Calculated properties

Ba2Bi2Se5 (space group P-3m1) by r2SCAN+rVV10 shifted to the HSE06 gap -> long-wavelength index of refraction 3.09, high-frequency dielectric constant 9.54, real refractive index (589 nm) 3.87, static electronic birefringence 0.240, Δn at 589 nm 0.662, absorption threshold for vertical transitions at α = 1 μm⁻¹ 1.71 eV
Ca6Co(CN2)2N3 (space group P21212) by DFT (r2SCAN) -> separation of the two highest valence bands in the VBM spin channel 0.00 eV
Cr2Ni3Pt3 (space group Pmmm) by DFT (r2SCAN) -> bulk elastic modulus 200 GPa
Li$_{2}$CuCl$_{4}$ (space group C2/m, monoclinic) by r2SCAN shifted to the HSE06 gap -> absorption threshold for vertical transitions at α = 1 μm⁻¹ 3.10 eV, theoretical offset of the absorption onset above the band gap 0.12 eV, absorption threshold for vertical transitions at α = 10 μm⁻¹ 3.29 eV, direct absorption coefficient at 589 nm 0.00 per μm, ideal PCE at 0.5 μm absorber thickness (direct transitions only) 3.3 %
Cs$_{2}$Th(AsO$_{4}$)$_{2}$ (space group I4$_{1}$/amd, tetragonal) by r2SCAN shifted to the HSE06 gap -> long-wavelength index of refraction 1.70, high-frequency dielectric constant 2.89, real refractive index (589 nm) 1.72, static electronic birefringence 0.021, Δn at 589 nm 0.022, Abbe coefficient 51
Ru$_{2}$ZnGa$_{2}$ (space group P4/mbm, tetragonal) by DFT (r2SCAN) -> mean Ru Bader volume 17.2 Å³, mean Zn Bader volume 13.3 Å³, mean Ga Bader volume 12.5 Å³
Tl2Mg(CO3)2 (space group R-3) by hybrid DFT (HSE06) -> theoretical smallest direct gap 4.52 eV, bandgap calculated with spin–orbit coupling (SOC) 3.46 eV, theoretical smallest direct gap including spin–orbit coupling (SOC) 4.40 eV
SrY4Se6 (space group Cmcm) by r2SCAN+rVV10 -> D(E$_{F}$) 0.30 per eV per atom